Crystal, Space group, System, Method, Remark, Result
NbAu2Ag, -, "(110)-oriented film, about 8 Å thick, with lithium in place of the outermost silver", r²SCAN, doubtful, DOS within ~0.2 eV of EF 0.867 states/eV per atom
WAg, Cmme, "(100) surface, 9.4 Å film", r²SCAN+SOC, -, DOS within ~0.2 eV of EF 0.524 states/eV per atom
RhCoZnAl, F-43m, "(110) surface, 8.2 Å film", HSE12s, -, DOS within ~0.2 eV of EF 0.317 states/eV per atom; highest spin moment of any atom 1.952 μ_B
CrMn2C, Cmcm, "(110) surface, 5.1 Å film", r²SCAN, doubtful, DOS within ~0.2 eV of EF 0.394 states/eV per atom; DOS spin polarization near EF 61.09 %; highest spin moment of any atom 3.797 μ_B
tetragonal Y4TaN5, "I4, #79", "(110) facet, 21.1 Å slab", PBEsol, -, DOS within ~0.2 eV of EF 0.311 states/eV per atom
cubic Ti2RuRh, "Fm-3m, #225", "(110) facet, 4.3 Å slab", HSE06, -, DOS within ~0.2 eV of EF 0.550 states/eV per atom
SrIrIn2, -, "(001) film, about 8 Å thick, with Al for the outermost In", PBEsol, -, DOS within ~0.2 eV of EF 0.515 states/eV per atom
hexagonal Ti4AlSnC2, "P-6m2, #187", "(11-20) facet, 6.2 Å slab", HSE06, -, DOS within ~0.2 eV of EF 0.494 states/eV per atom
triclinic TaNb3Mo, "P-1, #2", "(010) facet, 10.3 Å slab", optPBE-vdW, -, DOS within ~0.2 eV of EF 1.084 states/eV per atom
TiSiSb, P4/nmm, "(100) surface, 7.2 Å film", SOGGA, -, DOS within ~0.2 eV of EF 0.720 states/eV per atom
MgGaAs, C2, "(001) surface, 15.0 Å film", HSE06, -, DOS within ~0.2 eV of EF 0.041 states/eV per atom
Cr2CoC, Pnma, "(010) surface, 9.7 Å film", mBEEF, doubtful, DOS within ~0.2 eV of EF 0.698 states/eV per atom; DOS spin polarization near EF 58.05 %; highest spin moment of any atom 2.920 μ_B
trigonal Ni2AgIn2, "P3m1, #156", -, vdW-DF3-opt1, -, DOS within ~0.2 eV of EF 0.565 states/eV per atom
Ba3Cu2O5, Immm, -, WC, -, DOS within ~0.2 eV of EF 0.220 states/eV per atom
TaWMo2, Imm2, "(010) surface, 4.5 Å film", r²SCAN+SOC, -, DOS within ~0.2 eV of EF 1.223 states/eV per atom
hexagonal MgScAu2, "P63/mmc, #194", -, optPBE-vdW, -, DOS within ~0.2 eV of EF 0.667 states/eV per atom